{"formula": "InGaAlAs3", "sg": "C2", "case": "Ga_As^{0} defect (next to 2 Al, 1 Ga and 1 In), 36-atom host supercell", "xc": "SCAN+rVV10", "remark": "doubtful: the moment doesn't fit the electron count, so bands are partly filled on this k-mesh", "total spin magnetic moment of the cell [Bohr magnetons]": 0.667, "maximum local spin moment [Bohr magnetons]": 0.096}
{"formula": "Sc2SbTe(11-20) slab", "sg": "R-3m", "case": "8.2 Å thick film", "xc": "r2SCAN+SOC", "density of states within about 0.2 eV of the Fermi energy [states/eV per atom]": 0.732}
{"formula": "WRhPtNi(100) slab", "sg": "I-4m2", "case": "3.8 Å thick film", "xc": "MACE-MPA-0 (machine-learned potential)", "specific surface energy [J/m2]": 2.33}
{"formula": "Ba2Ag2AsSb", "sg": "P-6m2", "xc": "DFT (PBEsol)", "computed bandgap energy [eV]": 0.00}
{"formula": "Hf3Zr2C4N", "sg": "R-3m", "case": "V_Hf^{0} defect (site 1 of 2), 30-atom host supercell", "xc": "hybrid DFT (HSE06)", "remark": "doubtful: the cell's symmetry or starting geometry may have kept it from a lower structure", "density of states within about 0.4 eV of the Fermi energy [states/eV per atom]": 0.201}
{"formula": "CoAsO4", "sg": "C2/m", "case": "2D sheet, layer count 1", "xc": "HSE06+D3", "mean nearest-neighbor separation [Å]": 1.838, "out-of-plane distance between the outermost atoms [Å]": 1.947, "length of lattice vector a [Å]": 2.813, "b-axis length [Å]": 4.827}
{"formula": "Zr3Au", "sg": "P4/mmm", "case": "(110) surface, 9.0 Å film", "xc": "MS-B86bl", "remark": "doubtful: it includes the strain energy of another functional's geometry", "specific surface energy [J/m2]": 1.63}
{"formula": "AlTaC2", "sg": "P3m1", "case": "Ga_Al defect, site fraction 1/9", "xc": "OFR2", "remark": "doubtful: it includes the strain energy of another functional's geometry", "substitution energy [eV]": 1.46}
{"formula": "MnPtNi2", "sg": "P4/mmm", "case": "neutral Mn-on-Pt antisite, 32-atom cell, from the pure elements", "xc": "DFT (PBEsol)", "E_form [eV]": 1.21}
{"formula": "Sn2Ge2S3Se5", "sg": "P3m1", "case": "S_Sn^{0} defect (next to 3 S and 3 Se), supercell size: 36 atoms, reference: pure elements", "xc": "DFT (r2SCAN)", "remark": "doubtful: it includes the strain energy of another functional's geometry", "E_form [eV]": 2.57}
{"formula": "Hf3C2N", "sg": "P-3m1", "case": "neutral N-on-C antisite, 54-atom cell", "xc": "optB88-vdW", "density of states within about 0.4 eV of the Fermi energy [states/eV per atom]": 0.169}
{"formula": "Rb2CaBr4(100) slab", "sg": "C2/m", "case": "12.2 Å thick film", "xc": "r2SCAN+rVV10+SOC", "computed bandgap energy [eV]": 4.71}
{"formula": "Hf8Al3GaN4", "sg": "R-3m", "xc": "SCAN+rVV10", "remark": "doubtful: it includes the strain energy of another functional's geometry", "enthalpy of formation [eV atom⁻¹]": -1.19}
{"formula": "VPt4(110) slab", "sg": "I4/m", "case": "4.3 Å thick film", "xc": "DFT (PBEsol)", "specific surface energy [J/m2]": 2.60}
{"formula": "ScI3", "case": "Lu substituting for Sc in a sheet, 1 in 8", "xc": "hybrid DFT (HSE06)", "valence band maximum below the vacuum level [eV]": 6.99}
{"formula": "VSe2", "sg": "Cmce", "case": "sheet, 1 layer", "xc": "v2-sregTM", "electron affinity χ [eV]": 5.36}